DFT results

formula; case; method; remark; result
amorphous In-Ga-O with In:Ga = 1:2; "O atom (bonded to 2 Ga; 3.29 Å from the defect) at an O vacancy holding two H (charge 0; as two H on metals; the missing O was bonded to 2 In and 1 Ga; nearest metals Ga at 1.9 Å, Ga at 2.7 Å, In at 2.9 Å, Ga at 3.2 Å and In at 3.3 Å)"; LAK on r2SCAN geometries; "such values missed their lab check; a learned potential made the glass; the sign means little, as η is near 1"; oxygen-17 quadrupolar coupling C_Q 4.90 MHz
amorphous In-Ga-O with In:Ga = 1:5; "O atom (of a hydroxyl; neighbours Ga at 1.87 Å (which has 5 O), Ga at 2.14 Å (5 O); H at 0.971 Å; 0.97 Å from the defect) at interstitial H (charge -1; as a hydroxyl; nearest metals Ga at 2.3 Å, Ga at 2.8 Å, Ga at 2.8 Å, Ga at 2.8 Å and Ga at 3.2 Å)"; LAK on r2SCAN geometries; "such values missed their lab check; a learned potential made the glass; the structure isn't a minimum in HSE06; metals trap two of the electrons, and in HSE06 such forms are almost never as stable as charge +1; the sign means little, as η is near 1"; "oxygen-17 quadrupolar coupling C_Q 6.36 MHz; EFG asymmetry parameter η 0.99"
amorphous Ga-Zn-O with Ga:Zn = 1:5; O atom (bonded to 1 Ga and 3 Zn at 1.87 to 2.08 Å), defect-free, quenched sample 6; HSE06 on r2SCAN geometries; "such values missed their lab check; a learned potential made the glass"; oxygen-17 quadrupolar coupling C_Q -2.96 MHz
amorphous In-Zn oxide (In:Zn = 2:1); "O atom (of a hydroxyl; neighbours Zn at 2.03 Å (which has 4 O), In at 2.17 Å (6 O), In at 2.40 Å (6 O); H at 1.000 Å; 1.0 Å from the defect) at two interstitial H from a split H2 (charge 0; as one H on metal and a hydroxyl; the metals nearest to either H are Zn at 1.6 Å, Zn at 2.4 Å, In at 2.5 Å, Zn at 2.6 Å and In at 2.7 Å)"; r2SCAN; "such values missed their lab check; a learned potential made the glass"; "oxygen-17 quadrupolar coupling C_Q -4.10 MHz; EFG asymmetry parameter η 0.72"
non-crystalline Ga2O3; "O atom (bonded to 3 Ga; 2.53 Å from the defect) at an O vacancy with one H 2.5 Å away (charge -1; as H on metal; the missing O was bonded to 3 Ga; the metals nearest to the vacant site are Ga at 1.1 Å, Ga at 1.6 Å, Ga at 2.5 Å, Ga at 3.1 Å and Ga at 3.4 Å)"; HSE06 on r2SCAN geometries; "such values missed their lab check; a learned potential made the glass; metals trap two of the electrons"; oxygen-17 quadrupolar coupling C_Q 5.67 MHz
amorphous phase of In-Ga-Zn-O with 1:4:1 cation stoichiometry; "O atom (bonded to 3 Ga and 1 Zn; 2.97 Å from the defect) at an O vacancy (charge 0; the missing O was bonded to 2 Ga; nearest metals Ga at 1.7 Å, Ga at 1.7 Å, Zn at 2.7 Å, Ga at 2.9 Å and Zn at 3.1 Å)"; r2SCAN; "such values missed their lab check; a learned potential made the glass"; "oxygen-17 quadrupolar coupling C_Q -2.79 MHz; EFG asymmetry parameter η 0.81"
amorphous phase of In-Ga-Zn-O with 3:2:1 cation stoichiometry; "O atom (bonded to 2 In and 1 Ga; 2.98 Å from the defect) at an O vacancy (charge 0; the missing O was bonded to 1 In, 1 Ga and 1 Zn; nearest metals Zn at 1.5 Å, Ga at 1.7 Å, In at 2.5 Å, In at 3.1 Å and Ga at 3.4 Å)"; LAK on r2SCAN geometries; "such values missed their lab check; a learned potential made the glass"; oxygen-17 quadrupolar coupling C_Q 4.50 MHz
amorphous In-Ga-Zn oxide (In:Ga:Zn = 2:1:3); O atom (bonded to 3 In and 1 Zn at 1.97 to 2.25 Å), defect-free, quenched sample 4; HSE06 on r2SCAN geometries; "such values missed their lab check; a learned potential made the glass"; oxygen-17 quadrupolar coupling C_Q -2.62 MHz
amorphous Ga-Zn-O with Ga:Zn = 1:2; "O atom (bonded to 4 Zn; 3.51 Å from the defect) at an O vacancy (charge +2; the missing O was bonded to 2 Ga and 1 Zn; nearest metals Zn at 2.8 Å, Ga at 2.9 Å, Ga at 3.0 Å, Zn at 3.0 Å and Ga at 3.3 Å)"; r2SCAN; "such values missed their lab check; a learned potential made the glass; includes a lasting rearrangement of the glass; the sign means little, as η is near 1"; "oxygen-17 quadrupolar coupling C_Q 2.59 MHz; EFG asymmetry parameter η 0.97"
amorphous phase of In-Ga-Zn-O with 1:3:2 cation stoichiometry; "O atom (bonded to 2 Ga and 2 Zn; to 2 Ga and 1 Zn without the defect; 3.88 Å from the defect) at interstitial H (charge +1; as a hydroxyl; nearest metals Ga at 2.3 Å, Zn at 2.4 Å, Zn at 2.5 Å, Zn at 2.7 Å and Ga at 2.9 Å)"; r2SCAN; "such values missed their lab check; a learned potential made the glass; includes a lasting rearrangement of the glass"; "oxygen-17 quadrupolar coupling C_Q 2.20 MHz; EFG asymmetry parameter η 0.42"
amorphous InGaZnO4 (cooled at 3 K/ps); "O atom (bonded to 2 Ga and 2 Zn; 3.95 Å from the defect) at an O vacancy holding one H (charge -1; as H on metal; the missing O was bonded to 1 In, 1 Ga and 1 Zn; nearest metals Ga at 1.6 Å, In at 1.9 Å, Zn at 1.9 Å, Ga at 3.2 Å and In at 3.5 Å)"; r2SCAN; "such values missed their lab check; a learned potential made the glass; metals trap two of the electrons, and in HSE06 such forms are almost never as stable as charge +1; includes a lasting rearrangement of the glass"; "oxygen-17 quadrupolar coupling C_Q 1.58 MHz; EFG asymmetry parameter η 0.83"
amorphous Ga-Zn-O with Ga:Zn = 2:1; "O atom (bonded to 2 Ga and 2 Zn; 2.92 Å from the defect) at an O vacancy (charge 0; the missing O was bonded to 2 Ga and 1 Zn; nearest metals Ga at 1.4 Å, Ga at 1.7 Å, Zn at 2.1 Å, Ga at 3.5 Å and Ga at 3.8 Å)"; HSE06 on r2SCAN geometries; "such values missed their lab check; a learned potential made the glass; the sign means little, as η is near 1"; oxygen-17 quadrupolar coupling C_Q 3.11 MHz
amorphous In-Zn oxide (In:Zn = 5:1); "O atom (neighbours In at 2.17 Å (which has 6 O), In at 2.18 Å (4 O), In at 2.21 Å (6 O), In at 2.25 Å (5 O); 2.41 Å from the defect) at an O vacancy (charge 0; the missing O was bonded to 4 In; nearest metals In at 1.9 Å, In at 1.9 Å, In at 2.3 Å, In at 2.4 Å and In at 3.8 Å)"; LAK on r2SCAN geometries; "such values missed their lab check; a learned potential made the glass; it may ionize in a larger cell"; "oxygen-17 quadrupolar coupling C_Q 1.63 MHz; EFG asymmetry parameter η 0.50"
amorphous phase of In-Ga-Zn-O with 3:1:2 cation stoichiometry; "O atom (bonded to 2 In and 2 Zn; 2.72 Å from the defect) at an O vacancy with one H 3.6 Å away (charge -1; as H on metal; the missing O was bonded to 3 In and 1 Ga; the metals nearest to the vacant site are Zn at 1.5 Å, Ga at 1.6 Å, In at 2.5 Å, Zn at 2.8 Å and Zn at 3.5 Å)"; r2SCAN; "such values missed their lab check; a learned potential made the glass; it may ionize in a larger cell; metals trap two of the electrons, and in HSE06 such forms are almost never as stable as charge +1"; "oxygen-17 quadrupolar coupling C_Q 1.38 MHz; EFG asymmetry parameter η 0.69"
amorphous In-Ga-O with In:Ga = 2:1; "O atom (bonded to 1 In and 2 Ga; 3.47 Å from the defect) at interstitial H (charge -1; as H on metal; nearest metals In at 1.8 Å, Ga at 2.5 Å, Ga at 2.8 Å, Ga at 2.9 Å and Ga at 3.0 Å)"; r2SCAN; "such values missed their lab check; a learned potential made the glass; usually not the lowest form at this charge; includes a lasting rearrangement of the glass"; "oxygen-17 quadrupolar coupling C_Q 5.88 MHz; EFG asymmetry parameter η 0.10"
amorphous Ga-Zn-O with Ga:Zn = 5:1; "O atom (bonded to 3 Ga; 3.88 Å from the defect) at an O vacancy holding one H (charge +1; as H on metal; the missing O was bonded to 3 Ga; nearest metals Ga at 1.7 Å, Ga at 2.7 Å, Ga at 2.8 Å, Ga at 3.1 Å and Ga at 3.4 Å)"; LAK on r2SCAN geometries; "such values missed their lab check; a learned potential made the glass"; oxygen-17 quadrupolar coupling C_Q 2.35 MHz